First-principles data

According to SevenNet-l3i5 (machine-learned potential), CoNiCd2Sb8 (P-1) has a mixing energy relative to NiCdSb4 and CoCdSb4 in the P21/c structure of -2.835 meV/atom.